First-principles data

crystal  space group  case  functional  remark  result
In-Ga-Zn oxide (amorphous, 5:1:3 metal atomic ratio)  -  no defects  HSE06 ΔSCF on r2SCAN geometries  such values missed their lab check; a learned potential made the glass  shift in the mean O 1s − Ga 2p binding-energy difference vs. crystalline β-Ga₂O₃, averaged over 6 quenched samples -0.39 eV; shift in the mean O 1s − Ga 2p binding-energy difference vs. crystalline β-Ga₂O₃, minimum over 6 quenched samples -0.62 eV; change in the mean O 1s − Ga 2p binding-energy difference relative to crystalline β-Ga₂O₃, highest of 6 quenched samples -0.25 eV; 1σ spread of the change in the mean binding energy difference (O 1s − Ga 2p) across 6 quenched samples 0.13 eV; sample-minus-crystalline In₂O₃ shift in the mean O 1s − In 3d binding-energy difference, averaged over 6 quenched samples -0.02 eV; shift in mean EB(O 1s) − EB(In 3d) with respect to crystalline In₂O₃, lowest of 6 quenched samples -0.09 eV
gas-phase oxidative addition Ir(C2H4)Cp + CH4 → IrH(C2H4)(CH3)Cp  -  -  r2SCAN-D4//ωB97X-D3(BJ)  the same calculation in ωB97M-V missed its lab check on activation energies  TS enthalpy at 298 K relative to separated reactants (singlet pathway, step 2 of 2) -33.7 kJ mol⁻¹
gas-phase insertion TaH3Cp2 + GeH2 → TaH2(GeH3)Cp2  -  -  transition-state theory with Eckart tunneling on ωB97M-V//ωB97X-D3(BJ)  this method missed its lab check on rates; in ωB97M-V at 300 °C it's limited by collisions, so only an upper bound; overstated, as the saddle lies below the reactants; may be far slower at low pressure  log10 of the bimolecular rate constant in cm³/(molecule·s) at 100 °C (high-pressure limit) -9.5; log10 of the bimolecular rate constant in cm³/(molecule·s) at 200 °C (high-pressure limit) -9.5; log10 of the bimolecular rate constant in cm³/(molecule·s) at 300 °C (high-pressure limit) -9.5; log10 of the bimolecular rate constant in cm³/(molecule·s) at 400 °C (high-pressure limit) -9.4
bare Co(0001) surface  -  C atom (bonded to 3 H and C) of intact adsorbed butanal, adsorption density 1.19 nm⁻²  PBEsol ΔSCF on r2SCAN+rVV10 geometries  its lab check passed, but had no case like this; the hole is probably overscreened in this small cell; a charge-transfer final state, so the main line may lie higher  BE(C 1s) relative to the Fermi edge with single-line experimental calibration 285.36 eV
free-standing (001) slab of polar orthorhombic (Pca21) Hf₀.₅Zr₀.₅O₂ with 4 cation layers  -  polar axis: c, ordering: alternate Hf/Zr planes, supercell: 1×2, O²⁻ transferred from negative to positive face: 1 per 53 Å²  r2SCAN+rVV10  not checked against measurements; it may have no barrier to the lower form; only metastable; the k-mesh can miss a band edge  ionization energy at the positive polar face 7.05 eV; electron affinity E_vac − EC on the side with positive bound polarization charge 3.57 eV; electron affinity E_vac − EC on the side with negative bound polarization charge 3.84 eV
Si-N bond-breaking reaction in wet etching of silicon nitride (modeled as a Si(NHSiH₃)(NH₂)₂-NHSiH₃ cluster) by aqueous OH⁻ with N(CH₃)₄⁺  -  associative reaction path, 1 M etchant as a preformed complex, 3 added explicit waters  LC-ωPBE-D3(BJ)/SMD//B3LYP-D4  this method missed its lab check; in ωB97M-V/SMD it lies below a neighboring minimum, so is no barrier from that side  free energy at 25 °C of the third activated complex (cleavage of the Si-N bond) with the separated reactants taken as zero 43.4 kJ mol⁻¹
β-Si₃N₄(101̄0) with NH₂ and NH coverages of 4.5 and 4.5 nm⁻²  -  band of the antisymmetric N-H stretch of weakly hydrogen-bonded NH2 bonded to Si (one mode per cell) at the reacting site after the step N-H* + HfCl4 → N-HfCl3* + HCl, slab model with a cell area of 1.3 nm²  GGA-PBEsol  the product may have lower forms  average interatomic distance in the bonds that stretch 1.030 Å
amorphous indium gallium oxide with an atomic In:Ga ratio of 1:2  -  metal with a share of the trapped electrons at an O vacancy holding one H (charge -1; with two electrons trapped on metals)  HSE06 ΔSCF on r2SCAN geometries  not checked against measurements; a learned potential made the glass; some sites aren't minima in HSE06; some sites include a lasting rearrangement of the glass; most sites are probably less stable than at charge +1  1-sigma scatter of the Ga 2p core-electron binding energy shift (ΔCEBE) across 17 sites where the atom concerned is gallium 0.24 eV
titanium aluminide(110)  P4/mmm  L1₀ structure, 16.9 Å slab relaxed in the 1×1 cell, cleavage plane between atomic layers separated by 1.41 Å, one face Al-terminated and the other Ti-terminated, on the Ti-terminated face, the Al atom lying 1.28 Å below the outermost atom  r²SCAN  r2SCAN probably overstates the clean faces' magnetism  outward displacement from the ideal bulk position 0.00 Å; lateral displacement relative to the bulk-terminated position 0.00 Å; partial charge from Bader analysis -0.85 e; nearest Al–Ti separation 2.783 Å; magnetic moment on the atom 0.03 Bohr magnetons
In-Ga-Zn oxide (amorphous, 4:1:1 metal atomic ratio)  -  metal with a share of the trapped electrons at an O vacancy holding one H (charge -1; with two electrons trapped on metals)  LAK on r2SCAN geometries  such values missed their lab check, which had only other elements; a learned potential made the glass; most sites may ionize in a larger cell; some sites aren't minima in HSE06; some sites include a lasting rearrangement of the glass; most sites are probably less stable than at charge +1  unsigned ¹¹⁵In QCC (C_Q), avg. of 33 In sites 247 MHz; minimum magnitude of the ¹¹⁵In quadrupolar coupling constant C_Q over 33 In sites 116 MHz; upper end of the range of ¹¹⁵In C_Q magnitudes at 33 indium sites 415 MHz; standard deviation (1σ) of the magnitude of the ¹¹⁵In quadrupolar coupling constant C_Q over 33 In sites 68 MHz; mean magnitude of the ¹¹⁵In quadrupolar coupling constant C_Q over the 5 sites coordinated by 3 O 264 MHz; mean magnitude of the ¹¹⁵In quadrupolar coupling constant C_Q over the 18 sites coordinated by 4 O 258 MHz
amorphous SiO2 with 4.1 OH per nm²  -  band of the Si-O stretch of OH bonded to Si (mixed with the motion of the slab's own bonds; the higher in wavenumber of 2 such; 4 modes per cell) at the reacting site before the step O-H* + O-MoOCl3* → (O)2MoOCl2* + HCl (earlier: MoOCl4 binds at O-H and loses Cl as HCl), 1.5 nm² cell  rev-vdW-DF2  not checked against measurements; one small patch, and a learned potential made the glass  surface-normal component of the infrared intensity per cell 450 km/mol
antimonselite (antimony selenide)  -  Cr interstitial, chemical potentials referenced to the elemental phases  HSE  a lower state may be missing; a hybrid suits this metal reservoir poorly; not checked against measurements  formation energy at the VBM for charge state -3 4.31 eV; formation energy at the VBM for charge state -4 5.70 eV
rutile germanium dioxide  -  Zn replacing Ge, spin state with total moment 1 μB for defect charge -1 and 0 μB for defect charge -2  HISS  such values missed their lab check  free-to-bound emission linewidth at 0 K (electron capture in charge state -1) 0.60 eV
Si(110):H (1 H per top Si)  -  etch step (*Si)(*SiH)SiCl2 + HCl(g) → (*Si)SiCl3 + *SiH2 (HCl breaking the Si-Si chain bond; once the site has reacted with 1 HCl), lateral cell size: 1.25 nm²  transition-state theory on r2SCAN+rVV10  this method missed its lab check on barriers  log₁₀ of the surface reaction rate constant k (s⁻¹) from the adsorbed state at 25 °C -15.1; log₁₀ of the surface reaction rate constant k (s⁻¹) from the adsorbed state at 250 °C -3.7
amorphous gallium zinc oxide with an atomic Ga:Zn ratio of 5:1  -  Ga atom (bonded to 5 O; 3.40 Å from the defect) at an O vacancy holding two H (charge 0; as two H on metals; the missing O was bonded to 3 Ga; nearest metals Ga at 1.9 Å, Ga at 2.1 Å, Ga at 2.6 Å, Ga at 3.0 Å and Ga at 3.4 Å)  r²SCAN  such values missed their lab check; a learned potential made the glass  ⁷¹Ga NMR quadrupolar coupling parameter C_Q -11.2 MHz; electric field gradient asymmetry parameter 0.30
rearranged form of bare monoclinic HfO2(001), then modified (added HCl: 5.7 per nm²)  -  recoil ejection of HfCl2 from the surface, outward-normal kick to the whole HfCl₂ group incl. shared ligands, 5 Hf-O and 1 Cl-Hf bonds to the surface, Hf 2.20 Å below the highest atom, 1.06 nm² cell, 0 K  PBEsol on r2SCAN geometries  not checked against measurements  frozen-geometry removal energy E_rem of neutral HfCl₂ 16.95 eV
solid Ga2(C6H14NO)2(Me)4 (C6H14NO has SMILES CC(C)N([O-])C(C)C)  -  molecular crystal, space group P-1, 1 formula unit per primitive cell, hypothetical packing copied from the Al analogue  r2SCAN+rVV10//rev-vdW-DF2  the same calculation in rev-vdW-DF2 missed its lab check on differences between like compounds; melting and decomposition are ignored  decadic logarithm of the saturation pressure p_sat in Pa at 25 °C -4.7; decadic logarithm of the saturation pressure p_sat in Pa at 100 °C -0.2; decadic logarithm of the saturation pressure p_sat in Pa at 150 °C 1.9; decadic logarithm of the saturation pressure p_sat in Pa at 200 °C 3.6; temperature for a sublimation pressure of 1 Torr 429 K
zinc-blende boron nitride  -  N antisite on the B site, total magnetic moment 1 μB for q = -1 and 0 μB for q = -2, metastable configuration at q = -2  DD-r2SCAN  such barriers missed their lab check, and real ones can be far lower  ΔEb for electron capture, q = -1 (classical, from potential energy curves along the configuration coordinate) 0.00 eV; Eb (Marcus), electron capture, q = -1 0.00 eV
hydroxylated (001) face of anatase-phase TiO₂ bearing 4.7 terminal OH groups per square nanometer  -  N atom (in C6H18N3Zr; bonded to 2 C and Zr, and to Ti of the surface; one of 2 alike) of the adsorbed product of the step O-H* + Zr(NMe2)4 → O-Zr(NMe2)3* + HNMe2, adsorption density 0.78 nm⁻²  PBEsol ΔSCF on r2SCAN+rVV10 geometries  not checked against measurements; the real surface's full reconstruction is left out; the product may have lower forms  core-level shift (CLS) of N 1s relative to N with 2 C and one Zr as bonded neighbours in the isolated Zr(NMe2)4 molecule 0.54 eV
m-HfO₂(001) on a-SiO₂  -  O atom (bonded to 1 Si at 1.60 Å and 1 Hf at 2.00 Å with an angle of 129°; 8.1 Å from the defect's centre; 0.9 Å into the amorphous SiO2 from the other interface) at interstitial H (charge -1; 4.7 Å into the amorphous SiO2 from the interface) in a stack  PBEsol ΔSCF on HSE06 geometries  atoms' shifts narrowly missed their lab check; one small model of the interface  XPS binding-energy shift of O 1s from the same atom's defect-free value -0.25 eV; O 1s ΔBE, initial-state part (with defect minus without, same atom) -0.24 eV; final-state contribution to the O 1s core-level shift relative to the same atom without the defect -0.01 eV
clean palladium (111) surface  -  ordered monolayer of the phosphonic acid C8H19O3P (R-PO(OH)2 → RPO3H* + ½ H2, R = octyl), molecular coverage 4.36 nm⁻², 2 per periodic cell  optB88-vdW on rev-vdW-DF2 geometries  not checked against measurements; r2SCAN+rVV10's magnetism here may be an artefact  SAM formation energy per molecule vs the unfunctionalized surface and gas-phase precursor (negative if exothermic) -1.93 eV
gas-phase protolysis Ru(acac)2(CO)2 + H2O2 → Ru(acac)(OOH)(CO)2 + Hacac  -  Hacac: acetylacetone (enol), acac: acetylacetonate  ωB97M-V//ωB97X-D3(BJ)  -  ratio of the Eckart tunneling-corrected to the uncorrected rate constant for the highest TS at 100 °C 1; ratio of the Eckart tunneling-corrected to the uncorrected rate constant for the highest TS at 200 °C 1; ratio of the Eckart tunneling-corrected to the uncorrected rate constant for the highest TS at 300 °C 1; ratio of the Eckart tunneling-corrected to the uncorrected rate constant for the highest TS at 400 °C 1
an intermediate of the gas-phase ligand exchange WH3Cl2 + AlH3 → WH4Cl + AlH2Cl  -  doublet, with both the old and the new bonds  ωB97X-D3(BJ)  -  net unpaired spin population on the atoms from the first reactant 0.92
bare Cu(100) surface  -  surface Cu atom (bonded to H and 8 Cu, and to Cl of the adsorbate; 0.1 Å above the adsorbate-free surface's top heavy atom) beside reacted HCl (split into Cl (on Cu) and H (on Cu)), adsorption density 0.99 nm⁻²  r2SCAN on r2SCAN+rVV10 geometries  other products may be lower  ground-state Bader charge of Cu 0.20 e; Bader charge of Cu with the core hole (hole charge included) 0.70 e